Computed values

Y3GeN [Cmcm]
functional: DFT-r2SCAN
total magnetic moment per atom: 0.00 μ_B/atom

Tl2PaSnSe4 [P2/m]
functional: r²SCAN+rVV10
total magnetic moment per atom: 0.00 μ_B/atom

Ti6Ni5Ru [C2/m]
functional: DFT-r2SCAN
total magnetic moment per atom: 0.00 μ_B/atom

FeRh5Ga4 [P4/mmm]
functional: DFT-r2SCAN
total magnetic moment per atom: 0.00 μ_B/atom